First-principles data

the aqueous conversion of [Mg(C4H4O6)(H2O)5] (octahedral, singlet, ligand bound by 1 carboxyl O, protonated at alcohol O ×2) to [Mg(C4H4O6)(H2O)3] (octahedral, singlet, ligand bound by 1 alcohol OH and 2 carboxyl O, protonated at alcohol O and coordinated alcohol O), balanced by liquid water; ligand, in any protonation state: L-tartrate by LC-ωPBE-D3(BJ)/SMD//B3LYP-D4 with no outer waters (remark: not checked against measurements) => standard Gibbs energy change (ΔG°, 25 °C) -16.9 kJ/mol
aqueous conversion of [Ti(C6H11NO4)(OH)2] (distorted octahedral, singlet, ligand bound by 1 alcohol O, 1 alcohol OH, 1 amine N and 1 carboxyl O, protonated at coordinated alcohol O) to [Ti(C6H10NO4)(OH)(H2O)] (octahedral, singlet, ligand bound by 2 alcohol O, 1 amine N and 1 carboxyl O), balanced by liquid water; ligand, in any protonation state: bicinate by ωB97M-V/SMD//B3LYP-D4 with no outer waters (remark: not checked against measurements) => standard Gibbs energy change (ΔG°, 25 °C) 5.4 kJ/mol